Computed values

## F-terminated m-HfO2(-111) (18.3 F nm⁻²), N atom (bonded to 2 C and Ta, and to Hf of the surface; N-C 1.49 Å, N-Ta 2.08 Å, N-surface Hf 2.36 Å) of intact adsorbed Ta(NMe2)5, surface coverage 0.76 nm⁻²
PBEsol ΔSCF on r²SCAN+rVV10 geometries results
remark: not checked against measurements; the surface is metastable, as it has a lower form; a bond of the surface opens
N 1s BE shift, ref. N bonded to 2 C and Ta in gaseous Ta(NMe2)5, averaged over 5 such atoms: 3.35 eV